Calculated properties

Compound & Space group & System & Theory & Remark & Result \\
\hline
Ba2YCu3O8 (barium yttrium copper oxide) & P4/mmm & -3% isotropic strain within the (001) plane & DFT-PBE & - & strain energy per atom 23.38 meV/atom; mean biaxial stress (tension positive) -10.28 GPa \\
MoTe2 (molybdenum telluride) & - & 2D form, biaxial in-plane strain ε = +2% & LAK & - & strain energy per atom 8.723 meV/atom; mean in-plane 2D stress (positive = tensile) 1.865 N/m \\
Pb3CdSe2Te2 & R3m & [11-20], [1-100] shear strain component = +0.75% & GFN1-xTB (tight binding) & - & strain energy per atom 0.142 meV/atom; shear component of the stress tensor 0.212 GPa \\
Ni2Ag3Cu2Ga & Pmmm & -3% biaxial strain in the (001) plane & vdW-DF-cx & doubtful: it includes the strain energy of another functional's geometry & strain energy per atom -1.025 meV/atom \\
Si4GeC3 & Cm & -0.75% uniaxial strain parallel to [010] & MACE-MPA-0 (machine-learned potential) & - & strain energy per atom 0.516 meV/atom; uniaxial stress (tension positive) -1.704 GPa \\
NbW3S3Se5 & Cm & -1% uniaxial strain parallel to [001] & PBE+D3(BJ) & - & strain energy per atom 1.131 meV/atom; uniaxial stress (tension positive) -1.930 GPa \\
GeSiN2O & Cm & -2.4% biaxial strain in the (100) plane, other dimensions held & DFT-PBE & - & strain energy per atom 14.29 meV/atom; mean biaxial stress (tension positive) -6.939 GPa \\
rock salt NaCl & Fm-3m & +2% uniaxial strain parallel to [001] & DFT-PBEsol & - & strain energy per atom 0.991 meV/atom; uniaxial stress (tension positive) 0.930 GPa \\
BaSrIrO4 (barium strontium iridium oxide) & I4mm & [110], [001] shear strain component = +1.5% & MACE-MPA-0 (machine-learned potential) & - & strain energy per atom 0.442 meV/atom; shear component of the stress tensor 0.625 GPa \\
MgGeNP & P3m1 & +2% uniaxial strain parallel to [11-20] & PET-OMAD-S+D3(BJ) (machine-learned potential) & - & strain energy per atom 2.709 meV/atom; uniaxial stress (tension positive) 2.653 GPa \\
ordered Si0.25Ge0.75 & P-4m2 & -1% isotropic strain within the (001) plane & DFT-PBEsol & - & strain energy per atom 1.953 meV/atom; mean biaxial stress (tension positive) -1.441 GPa \\
Si3GeSn2 & Imm2 & ε_biax = +1.5% in the (001) plane, all other strains zero & DFT-PBEsol & - & strain energy per atom 5.022 meV/atom; mean biaxial stress (tension positive) 2.162 GPa \\
ordered Mg0.5Zn0.5O & P3m1 & +1.5% isotropic strain within the (0001) plane & DFT-PBEsol & - & strain energy per atom 2.989 meV/atom; mean biaxial stress (tension positive) 2.687 GPa \\
MoSe2 (molybdenum selenide) & - & 2D form, biaxial in-plane strain ε = +0.5% & RPBE & - & strain energy per atom 0.597 meV/atom; mean in-plane 2D stress (positive = tensile) 0.592 N/m \\
β-quartz SiO2 & - & -2% isotropic strain within the (0001) plane & DFT-PBEsol & - & strain energy per atom 5.164 meV/atom; mean biaxial stress (tension positive) -2.789 GPa \\
Ba2ZnTeO6 & Fm-3m & +2% biaxial strain in the (001) plane, other dimensions held & DFT-PBEsol & - & strain energy per atom 8.082 meV/atom; mean biaxial stress (tension positive) 4.784 GPa \\
Hg2SSe & P3m1 & -1.2% biaxial strain in the (0001) plane & Stillinger-Weber (force field) & - & strain energy per atom 2.316 meV/atom; mean biaxial stress (tension positive) -1.193 GPa \\
vacancy-ordered double perovskite Cs2SnCl6 & Fm-3m & -3% biaxial strain in the (110) plane & PET-OMAD-S (machine-learned potential) & - & strain energy per atom 4.215 meV/atom; mean biaxial stress (tension positive) -0.745 GPa \\
CaAgGaSb2 (calcium silver gallium antimonide) & P3m1 & -0.5% isotropic strain within the (10-10) plane & SevenNet-0 (machine-learned potential) & - & strain energy per atom 0.161 meV/atom; mean biaxial stress (tension positive) -0.202 GPa \\
Re2Se3S & - & sheet, +1.5% biaxial strain in its plane & PET-MAD-S 1.6 (machine-learned potential) & - & strain energy per atom 6.545 meV/atom; mean in-plane 2D stress (positive = tensile) 2.167 N/m \\
NaCl-type ScS & - & ε_biax = +4.5% in the (111) plane, all other strains zero & PET-OMat-S (machine-learned potential) & - & strain energy per atom 43.36 meV/atom; mean biaxial stress (tension positive) 7.891 GPa \\
Hf4Zr3C3N4 & I4mm & +2% uniaxial strain parallel to [100] & PET-MAD-S 1.6 (machine-learned potential) & - & strain energy per atom 4.856 meV/atom; uniaxial stress (tension positive) 6.426 GPa \\
ordered NiGe0.25Si0.75 & Pm & [100], [001] shear strain component = +1.5% & PET-OMat-S (machine-learned potential) & - & strain energy per atom 1.064 meV/atom; shear component of the stress tensor 1.795 GPa \\
NaBiTi2O6 (sodium bismuth titanium oxide) & C2/m & ε_biax = +2% in the (100) plane, all other strains zero & CHGNet 0.3.0 (machine-learned potential) & - & strain energy per atom 6.137 meV/atom; mean biaxial stress (tension positive) 2.876 GPa \\